We ran HSE06 on Ca2GeTeO7 in Imma, #74 and found that its calculated band gap is 3.79 eV. We ran r2SCAN on BaLa4O6 in Cmcm, #63 and found that its calculated band gap is 0.00 eV.